DFT results

| Compound | Case | Functional | Remark | Result |
|---|---|---|---|---|
| shorted capacitor of tetragonal (P42/nmc) HfO2 (100) between RuAl(110) electrodes | 8 cation planes thick, clamped to the polar phase's lattice, pseudocubic indices, fourfold axis in the plane along the polar phase's long axis, CsCl-type RuAl strained to fit the film, abrupt single-domain model | LDA on r2SCAN+rVV10 geometries | not checked against measurements; the film's middle turned polar | strength of the electric field in the film perpendicular to its plane 0.9 MV/cm |
| shorted capacitor of wurtzite Al0.67Sc0.33N (0001) on Pt(111) and under Ti(0001) | 8 cation planes thick, ordered alloy with zigzag chains of the rarer cation, fcc Pt and hcp Ti strained to fit the film, single domain, polarized toward the top interface | LDA on r2SCAN+rVV10 geometries | not checked against measurements; an electrode reconstructed; an interface reacted | out-of-plane internal field E_int in the film (positive if parallel to the polarization) -3.6 MV/cm |
| RhAl(001)/PbZr0.5Ti0.5O3(001)/RhAl(001) capacitor (P4mm film, Rh-terminated electrodes) under short-circuit boundary conditions | 17 cation planes thick, ending in PbO, ordered alloy, CsCl-type RhAl strained to fit the film, abrupt single-domain model | TASK on r2SCAN+rVV10 geometries | not checked against measurements; the electrode is strained by up to 5.2% | out-of-plane internal field E_int in the film (positive if parallel to the polarization) -1.4 MV/cm |
| a shorted capacitor of wurtzite Al0.67Sc0.33N (0001) between Mo(110) electrodes | 8 cation planes thick, ordered alloy with zigzag chains of the rarer cation, bcc Mo strained to fit the film, abrupt single-domain model, with Ta in place of the metal of the electrode's first plane at its top interface, polarized away from the top interface | r2SCAN+rVV10 | not checked against measurements | out-of-plane internal field E_int in the film (positive if parallel to the polarization) 4.1 MV/cm |
| zero-bias MIM junction of FE Hf0.5Zr0.5O2(001) (Pca2_1) with Mo(110) on both sides | 8 cation planes thick, ordered alloy, bcc Mo strained to fit the film, abrupt single-domain model, polarization counted from cubic fluorite, with 1/2 O removed for each outermost cation at its top interface, polarized away from the top interface | PBEsol on r2SCAN+rVV10 geometries | not checked against measurements | out-of-plane internal field E_int in the film (positive if parallel to the polarization) 0.6 MV/cm |
| short-circuited Hf(0001)/wurtzite Al0.75Y0.25N(0001)/Hf(0001) capacitor | hcp hafnium contacts strained to fit a film 8 cation layers thick, ordered alloy with the less common cation in zigzag chains, single polarization domain | LDA on r2SCAN+rVV10 geometries | not checked against measurements; the electrode is strained by up to 5.0%; an interface reacted; a band edge may be pinned at the Fermi level | out-of-plane internal field E_int in the film (positive if parallel to the polarization) 3.1 MV/cm |
| FE Hf0.5Zr0.5O2(001) (Pca2_1) between Si-terminated MoSi2(001) plates with no voltage across them | 8 cation planes thick, ordered alloy, tetragonal MoSi2 strained to fit the film, abrupt single-domain model, polarization counted from cubic fluorite | TASK on r2SCAN+rVV10 geometries | not checked against measurements | out-of-plane internal field E_int in the film (positive if parallel to the polarization) 6.1 MV/cm |
| short-circuited Ru(0001)/ZrO2(100)/Ru(0001) capacitor with a tetragonal (P42/nmc) film | 8 cation planes thick, clamped to the polar phase's lattice, pseudocubic indices, fourfold axis in the plane along the polar phase's long axis, hcp Ru strained to fit the film, abrupt single-domain model | TASK on r2SCAN+rVV10 geometries | not checked against measurements; the electrode is strained by up to 5.5%; the film's middle turned polar | strength of the electric field in the film perpendicular to its plane 1.5 MV/cm |